First-principles data

Calculations on S5V2 (C2/m) with DFT (PBEsol) yield a net magnetization of 0.0 μB per atom.
With r2SCAN+rVV10, we obtain for BrCaTe2 (Cmcm) a net magnetization of 0.0 μB per atom.
Calculations on F4LaTl (P4/mmm) with HSE06 hybrid DFT yield a theoretical smallest direct band-gap energy E_g,dir of 5.41 eV.
With r2SCAN, for the best-conducting or the mean polarisation, we obtain for AuCs2 (Fm-3m) a ħω_p of the lowest plasmon (most conductive polarisation or polarisation average) of 2.16 eV.
Calculations on CaGePt (Pnma) (wavelength: 633, thickness: 10) with PBEsol, from the optical spectrum yield a free-carrier plasma frequency ω_p of 3.94 eV.
With HSE06 hybrid DFT, we obtain for Ba2O6PbTe (R-3) a heat of formation of -1.9 eV/atom.
Calculations on Na2S (P63/mmc) with r2SCAN+rVV10 yield a net magnetization of 0.0 μB per atom.
With PBEsol, harmonic, we obtain for BiHMgSr (P-3m1) (element: Sr) a Sr RMS thermal displacement per Cartesian direction at 298 K from PBEsol of 0.164 Å.
Calculations on CaPt2Si (P6222) with r2SCAN, for the best-conducting or the mean polarisation yield a ħω_p of the lowest plasmon (most conductive polarisation or polarisation average) of 13.10 eV.
With r2SCAN meta-GGA, we obtain for AsF12Na2Sb (P312) a hydrostatic piezoelectric charge coefficient of 0.0 pC/N, a maximum shear piezoelectric coefficient of 19.7 pC/N and a k²_max (thickness-shear mode) of 5.5 %.
Calculations on I7KLi6 (Cmc21) with r2SCAN, of the electrons alone, at long wavelengths yield a double refraction of 0.015 and an index of refraction (n) of 1.716.
Calculations on MgHg2Cl2 (P-3m1) with r2SCAN+rVV10 yield a net magnetization of 0.0 μB per atom.